P-site-doped InP (F-43m) with 3.1×10²⁰ S atoms per cm³ (1.56% of that sublattice) (ordered doping with neutral centers, lattice parameters constrained to undoped r2SCAN+rVV10 values, excluding spin-orbit coupling) was studied in r2SCAN meta-GGA (remark: the same calculation in HSE06 missed its lab check; the sampled k-points may miss some valleys), where its increase in the absorption threshold energy on adding the same number of electrons to the undoped host in jellium equals 0.887 eV, its optical effective mass for the same electron doping modelled by a uniform neutralising background instead of dopants equals 0.258 m_e and its Drude plasma frequency of the pristine host with the same electron concentration and a uniform compensating background equals 1.28 eV. Within r2SCAN on HSE06 geometries, C on Si's site next to O on N's site in β-Si3N4 (P63/m) (charge 0, spin 1/2, on the N site with 3 Si at a mean 1.73 Å, about Cs symmetry, nucleus: N with 1 C at 1.46 Å and 2 Si at 1.76 to 1.78 Å, 1.46 Å from the atom with the most spin, mean of 2 alike) is found to have a spin density integrated over the atom's Voronoi cell of 0.049 electrons.